Simulation summary

In4TlI5 [Immm] by DD-r2SCANH => calculated max. energy gap near E_F 2.154 eV, calculated HOMO-LUMO gap 2.154 eV
(010)-oriented TlCsF2 surface [C2/m], thickness t = 8.3 Å by DFT-HSE06 => calculated band gap 4.85 eV
(100)-oriented AgBaSb surface [I4_1md], thickness t = 9.4 Å by PET-MAD-S 1.6 (machine-learned potential) => surface energy σ 0.80 J/m^2
Hg3Zn2Te5 [Imm2] by r2SCAN+D4 (remark: doubtful: it includes the strain energy of another functional's geometry) => formation energy per atom -0.32 eV per atom
NiMgO3 [R-3] by DFT-r2SCAN => calculated lowest direct band-gap energy E_dir 1.735 eV
In4TeS [C2/m] by DFT-r2SCAN => cell parameter a 12.87 angstrom, b-axis length 4.222 angstrom, unit-cell edge length c 12.36 angstrom, crystallographic density D_x 6.121 g/cm³, mean nearest-neighbor separation 2.903 angstrom, cell angle beta (conventional cell) 90.17 °
MnFe4 [Fmmm], (001) surface, 9.9 Å film by DFT-PBEsol => work function Φ 5.01 eV
(001)-oriented NiIrMo2Ge2 surface [P-4m2], thickness t = 18.9 Å by DFT-PBEsol => calculated band gap 0.00 eV
Ir2HfSc2 [P-3m1] by vdW-DF3-opt2 (remark: doubtful: it includes the strain energy of another functional's geometry) => formation energy per atom -0.87 eV per atom
NiPtNb2 [P4/mmm], neutral platinum-on-niobium antisite defect (PtNb), cell size N_atoms = 32 by DFT-HSE06 => density of states within about 0.4 eV of the Fermi energy 0.535 states/eV per atom
MgCd4Se2Te3 [R3m] by DFT (LDA) => mean atomic volume 30.7 Å3/atom
(001)-oriented InAu5Pd6 surface [Immm], thickness t = 12.5 Å by DFT-PBEsol => work function Φ 5.29 eV
stannite-type SnHgCu2Te4, mercury-site bismuth (BiHg), 1 out of 4 by DFT-HSE06 (remark: doubtful: it includes the strain energy of another functional's geometry) => substitution energy E_sub 1.40 eV
ScGaAlN3 [Cmc21], Y substituting for Sc, 1 in 4 by r2SCAN+D3(BJ)-ATM => substitution energy E_sub 0.83 eV
(010)-oriented Fe5As surface [Cmmm], thickness t = 11.8 Å by HSE12s => net magnetic moment μ 2.51 Bohr magnetons per atom
Ga5Zn3 [R-3m] by DFT-r2SCAN (remark: doubtful) => density of states within about 0.4 eV of the Fermi energy 0.311 states/eV per atom
WMn2Ga [Fm-3m], neutral Ga vacancy, 32-atom cell by PBEsol+DMFT => long-time d-shell moment in the paramagnet (maximum over sites) 1.050 μB, largest instantaneous d-shell moment m_inst 2.194 μB
copper aluminum telluride (CuAlTe2), neutral tellurium vacancy (VTe) (site 1 of 2) in a sheet, cell size N_atoms = 36 by r2SCAN+D3(BJ) => VBM depth below vacuum 4.79 eV
(010)-oriented InCuMgTe3 surface [Cm], thickness t = 6.6 Å by HSE03 => E_vac − E_CBM 3.94 eV
yttrium vanadate (YVO4) [I4_1/amd], vanadium-site platinum (Pt_V), with 16.7% platinum by DFT-HSE06 => calculated max. energy gap near E_F 2.018 eV, calculated HOMO-LUMO gap 2.018 eV, cell spin magnetic moment 1 μB, maximum atom-resolved spin moment 0.451 μB; vs lab value: undoped YVO4 (I41/amd): band gap = 3.7 eV (phosphor host, Eu activated)
(010)-oriented Al2GaSb3 surface [Cc], thickness t = 6.5 Å by DFT-PBEsol => surface energy σ 0.61 J/m^2
Zr2O [P-3m1] by DFT-r2SCAN => density of states within about 0.4 eV of the Fermi energy 0.316 states/eV per atom
(100)-oriented ZnMgO2 surface [P4/nmm], thickness t = 7.5 Å by HISS => VBM depth below vacuum 5.80 eV
AuK3Se2 [R-3c], neutral potassium vacancy (VK), cell size N_atoms = 24 by DFT (LDA) => cell spin magnetic moment 0.953 μB, maximum atom-resolved spin moment 0.130 μB
Sr3MnN3 [P63/m], (0001) surface, 10.4 Å film by DFT-r2SCAN => net magnetic moment μ 0.28 Bohr magnetons per atom
(10-10)-oriented Cu3Pt3Ti2 surface [R32], thickness t = 10.1 Å by HSE12s => density of states within about 0.2 eV of the Fermi energy 0.425 states/eV per atom
WAlO4 [Cmmm], Lu substituting for W, 1 in 4 by rev-vdW-DF2 (remark: doubtful: the average over energy may be far from the value at the Fermi level itself, and can even change the other way) => density of states within about 0.4 eV of the Fermi energy 0.129 states/eV per atom
VCo3 [R-3m], (0001) surface, 13.9 Å film by r2SCAN+rVV10 (remark: doubtful) => net magnetic moment μ 0.53 Bohr magnetons per atom
In3GaAs4 [P-4m2] by DFT-r2SCAN => calculated HOMO-LUMO gap 0.161 eV
Fe2CoGaC [P2/m], S substituting for C, 1 in 6 by DFT-r2SCAN => substitution energy E_sub 0.43 eV
SnMg4Se2STe2 [Pm] by WC (remark: doubtful: it includes the strain energy of another functional's geometry) => mixing energy relative to Mg4SnS3Te2 and Mg4SnSe3Te2 in the R3m structure 4.171 meV/atom
BeP2 [C2/c] by DFT-r2SCAN => formation energy per atom -0.40 eV per atom